Computed values

compound & case & method & remark & result \\
\hline
Cl substituting for one Ru atom 3.9 Å beneath the stepped Ru(10-15) surface & - & BEEF-vdW on rescaled rev-vdW-DF2 geometries & the same calculation in rev-vdW-DF2 missed its lab check on pure metals & substitution energy (Cl taken from gaseous HCl minus ½ H2, Ru returned to solid Ru) 4.40 eV \\
Sb-doped Rh(110) (one substitutional dopant, site 4.0 Å below the surface) & - & r2SCAN+rVV10 on rescaled rev-vdW-DF2 geometries & the same calculation in rev-vdW-DF2 missed its lab check on pure metals & substitution energy (Sb taken from gaseous SbH3 minus 3/2 H2, Rh returned to solid Rh) -1.95 eV; segregation energy (from the like site 5.2 Å deep, negative if this site is favored) -0.08 eV \\
Zr in place of one Si atom 2.5 Å below the Si-terminated tetragonal MoSi2(112) surface & - & RPBE on rescaled rev-vdW-DF2 geometries & the same calculation in rev-vdW-DF2 missed its lab check on pure metals & substitution energy (Zr taken from solid Zr, Si returned to solid Si) 1.11 eV; segregation energy (from the like site 4.4 Å deep, negative if this site is favored) -0.20 eV \\
W in place of one Ni atom 1.7 Å below the Ni/Si-terminated NiSi(111) surface & axes b < a < c & RPBE on rescaled rev-vdW-DF2 geometries & the same calculation in rev-vdW-DF2 missed its lab check on pure metals & substitution energy (W taken from solid W, Ni returned to ferromagnetic solid Ni) 1.70 eV; segregation energy (from the like site 4.0 Å deep, negative if this site is favored) -0.08 eV \\